DFT results

HSE06 run on 3C-SiC in F-43m, interstitial Si, in its lowest form at each charge (remark: the spin is unsure; not checked against measurements) finished: lowest of the three principal elastic dipole components, charge +2, Fermi level pinned to the VBM (positive = lattice dilation) = 11.3 eV, intermediate principal value of the force dipole tensor (elastic dipole, positive for dilation of the crystal) in the +2 charge state, E_F at the valence band top = 11.3 eV, largest eigenvalue of the defect force-dipole tensor at charge +2, with the Fermi level at the valence band edge (positive when the defect expands the lattice) = 13.1 eV
DD-r²SCAN run on monoclinic hafnium(IV) oxide in P21/c, monoclinic, complex of a F-on-O substitution and a Si-on-Hf substitution (FO–SiHf), lowest-energy structure taken separately for each charge (remark: not checked against measurements) finished: lowest of the three principal elastic dipole components, charge -1, Fermi level pinned to the VBM (positive = lattice dilation) = 5.6 eV, intermediate principal value of the force dipole tensor (elastic dipole, positive for dilation of the crystal) in the -1 charge state, E_F at the valence band top = 11.4 eV, largest eigenvalue of the defect force-dipole tensor at charge -1, with the Fermi level at the valence band edge (positive when the defect expands the lattice) = 16.1 eV